Computed values

Formula, Theory, Remark, Reaction energy for separately adsorbed reactants and products [eV]
splitting of Al(CH₂CHCH₂)I₂* into AlI₂* + CH₂CHCH₂* on the mixed aluminum/cobalt-terminated CoAl(110) surface, optB88-vdW//rev-vdW-DF2, "this method puts whole depositions too far uphill; an adsorbate has partly split; close to its periodic image, so may depend on the cell's size; a bond is so stretched that an adsorbate may be little more than its pieces", -0.55
the reaction BF* → B* + F* on Ru(0001), rev-vdW-DF2, not checked against measurements, 1.33